Simulation summary

B₂Co₅Nb₂Sc (Cmmm) by PBE -> maximum site-projected spin moment 0.000 μ_B
DyO₈V₂Y (I-4), on the lattice of YInV2O8 by r2SCAN -> maximum site-projected spin moment 4.862 μ_B
CsF₃Mo (Pm-3m), on the lattice of CsMnF3 by PBEsol -> maximum site-projected spin moment 1.297 μ_B
Bi₃Co₂O₇ (Cmc2₁) by PBE+U -> maximum site-projected spin moment 2.480 μ_B